First-principles data

ZnAl2SnN4 [Pm] was studied in GW (G₀W₀@PBE), where its theoretical bandgap energy equals 1.83 eV.
Within DFT-PBEsol, tetragonal Cr4MnFeB4 [P4/m, No. 83] (constrained to the Mo4MnFeB4 lattice) is found to have a mean distance to the closest neighbouring atom of 2.122 Å and an average of the 6 shortest interatomic distances from the Cr site of 2.310 Å.
Within DFT-r2SCAN, orthorhombic TaMo3As4 [Cmc21, No. 36] is found to have a maximum first-shell bond length around arsenic of 3.048 Å.
monoclinic TlAg3Se2 [C2/m, No. 12] (biaxial ε∥ = -2.4%, (001) plane) was studied in DFT-r2SCAN, where its total energy per atom referenced to zero strain equals 4.261 meV per atom and its average in-plane stress (σxx + σyy)/2 (tensile > 0) equals -1.224 GPa.
Within HSE06@PBE, orthorhombic Li2SO4 [Cmcm, No. 63] is found to have a theoretical bandgap energy of 8.23 eV.
Within DFT (LDA), Ni [Im-3m] (remark: doubtful: the cell is unstable against strain in DFT) is found to have a C11 of 203.0 GPa, a C12 of 249.9 GPa and a C44 of 175.8 GPa.
Within PET-MAD-S 1.6 (machine-learned potential), tetragonal CaCuO2 [P4/mmm, No. 123] is found to have a V/N of 11.6 A^3/atom.
AgNbO3 [Fd-3m] was studied in PW91 (remark: doubtful), where its hole eff. mass (directional harmonic avg.) equals 1.030 m_0.
Within PET-MAD-S 1.6 (machine-learned potential), Bi3AlN4 [P-43m] is found to have a V/N of 17.7 A^3/atom.
trigonal Mn2Sb2O5 [P-3m1, No. 164] (external pressure of 4.5 GPa) was studied in optB88-vdW (remark: doubtful: the average over energy may be far from the value at the Fermi level itself, and can even change the other way), where its N(E) within ~0.2 eV of EF equals 0.116 states/eV per atom and its spin polarisation near the Fermi level equals 65.60 %.
Within DFT-PBE, trigonal Al3P2As [P3m1, No. 156] is found to have an electron effective mass of 0.33 m_0.
Within DFT-PBEsol, C15 ZrV2 (biaxially strained by +2.4% in the (001) plane, cell otherwise fixed) is found to have a N(E) within ~0.2 eV of EF of 2.126 states/eV per atom, a total energy per atom referenced to zero strain of 17.62 meV per atom and an average in-plane stress (σxx + σyy)/2 (tensile > 0) of 6.656 GPa.